rev-vdW-DF2 gives N2 adsorbed on Mo(110) precovered with 1.7 PhEt per nm² (1.75 nm² cell, PhEt: ethylbenzene) (remark: the search may have missed a lower arrangement of the layer) a shortest bond from adsorbate N to surface Mo of 2.06 Å and a N-N bond length within the adsorbate of 1.33 Å.